First-principles data

Q: What does r2SCAN give for FeHfN2 [P3m1]?
A: The modulus of rigidity is 95 GPa and the tensile modulus is 247 GPa.

Q: What does r2SCAN give for Ti2Si [I4/mcm]?
A: The modulus of rigidity is 109 GPa and the tensile modulus is 264 GPa.

Task: estimate the r2SCAN+U result for V17SiO45 [Cm].
Answer: modulus of rigidity 39 GPa and tensile modulus 97 GPa

Q: What does r2SCAN give for Nb3GaSi5 [Cmcm]?
A: The modulus of rigidity is 98 GPa and the tensile modulus is 244 GPa.

Q: What does r2SCAN give for Sm3BCN4 [Imm2, No. 44]?
A: The modulus of rigidity is 106 GPa and the tensile modulus is 262 GPa.

Q: What does r2SCAN+U give for Fe2MoO6 [P42/mnm, No. 136]?
A: The modulus of rigidity is 96 GPa and the tensile modulus is 250 GPa.

Q: What does r2SCAN+rVV10 give for ThRu2P2 [Pnma, No. 62]?
A: The modulus of rigidity is 120 GPa and the tensile modulus is 302 GPa.

Q: What does r2SCAN+D4 give for GaAl2Se3 [C2/m]?
A: The modulus of rigidity is 15 GPa and the tensile modulus is 37 GPa.

Task: estimate the r2SCAN result for chalcopyrite magnesium silicon phosphide.
Answer: modulus of rigidity 38 GPa and tensile modulus 98 GPa

Task: estimate the r2SCAN result for CsSiAsTe [P-1].
Answer: modulus of rigidity 7 GPa and tensile modulus 17 GPa

Task: estimate the r2SCAN+U result for Li3VO4 (lithium orthovanadate) [I-42m, No. 121].
Answer: modulus of rigidity 39 GPa and tensile modulus 99 GPa

Task: estimate the r2SCAN result for In2HfO5 [Pnma].
Answer: modulus of rigidity 64 GPa and tensile modulus 168 GPa

Q: What does r2SCAN give for Ta6In3C4 [P-6m2]?
A: The modulus of rigidity is 117 GPa and the tensile modulus is 293 GPa.

Q: What does r2SCAN give for WRu2Ir [Cmcm]?
A: The modulus of rigidity is 208 GPa and the tensile modulus is 521 GPa.

Q: What does r2SCAN+rVV10 give for Ac2MgSiN4 [Pnma, No. 62]?
A: The modulus of rigidity is 56 GPa and the tensile modulus is 145 GPa.

Q: What does r2SCAN+rVV10 give for AgZn2AlTe4 [P-42m, No. 111]?
A: The modulus of rigidity is 20 GPa and the tensile modulus is 53 GPa.